{"formula": "bare Ru(0001)", "case": "surface Ru atom (bonded to 9 Ru, and to N of the adsorbate; 0.1 Å above the adsorbate-free surface's top heavy atom; one of 4 alike) beside reacted Ta(NMe2)5 (split into C8H24N4Ta (on Ru) and C2H6N (on Ru)), coverage 0.99 per nm²", "xc": "RPBE ΔSCF on r2SCAN+rVV10 geometries", "remark": "its lab check passed, but had no case like this; other products may be lower", "binding energy Eb of the ruthenium 3d5/2 level with respect to the Fermi energy after calibration to one experimental line [eV]": 279.82, "Ru 3d5/2 binding energy shift relative to the substrate peak [eV]": -0.18}